| compound | symmetry | case | theory | remark | result |
|---|---|---|---|---|---|
| ScZr5Ru4 | P4/mmm | (101) surface, 12.7 Å film | HSE06 | - | work function Φ 3.74 eV |
| Pt2Pd4B | Fddd, #70 | neutral missing boron atom (v_B), 28-atom cell, from the pure elements | r2SCAN | - | E_f 1.49 eV |
| Hf5ScRu4Ga2 | I4/mmm, #139 | - | rev-vdW-DF2 | doubtful: it includes the strain energy of another functional's geometry | ΔEf -0.64 eV/atom |
| CoSe2 | P-3m1, #164 | isolated sheet, 2 layers | LDA | - | work function Φ 5.53 eV |
| Ga8Se5S3 | P3m1 | neutral Se vacancy (site 4 of 5), 48-atom cell | HISS | - | calculated max. energy gap near EF 1.302 eV; calculated gap between the highest occupied and lowest unoccupied levels 1.302 eV |
| ScGa3Al3N7 | R3m, #160 | - | r2SCAN | - | a-axis lattice constant 2.964 Å; unit-cell parameter c 50.69 Å |
| CsCl-type RhIn | Pm-3m | Pb substituting for Rh, 1 in 16 | BEEF-vdW | - | D(E) averaged from about 0.4 eV below to about 0.4 eV above EF 0.522 states/eV per atom |
| NiTe | I4/m, #87 | (100) surface plane, 9.0 Å film | r2SCAN | - | D(E) averaged from about 0.2 eV below to about 0.2 eV above EF 0.585 states/eV per atom |
| Ba4Zn3F14 | P-62m, #189 | - | B3PW91 | - | calculated E_gap 7.55 eV |
| Nb2CSi | P63/mmc, #194 | (11-20) surface plane, 6.4 Å film | r2SCAN | - | work function Φ 3.96 eV |
| Ca2SnTe3 | P-3m1, #164 | (11-20) surface plane, 4.5 Å film | PET-OMAD-S (machine-learned potential) | - | specific surface energy 0.38 J/m² |
| Y3Ag2Al | P-3m1, #164 | (10-10) surface plane, 4.4 Å film | PBEsol | - | D(E) averaged from about 0.2 eV below to about 0.2 eV above EF 1.121 states/eV per atom |
| Pd2Au3Sn2 | C2/m, #12 | (010) surface plane, 5.2 Å film | PBEsol | - | work function Φ 4.71 eV |
| MgNbRuAl | F-43m, #216 | neutral magnesium-on-ruthenium antisite defect (Mg_Ru), 32-atom cell | LDA | - | calculated gap between the highest occupied and lowest unoccupied levels 0.000 eV |
| SrCuBi | P63/mmc, #194 | (11-20) surface plane, 4.6 Å film | PBEsol | - | calculated direct band gap 0.840 eV |
| wurtzite-stannite Cu2HgSiS4 | - | - | HSE06 | - | calculated max. energy gap near EF 1.640 eV; calculated gap between the highest occupied and lowest unoccupied levels 1.640 eV |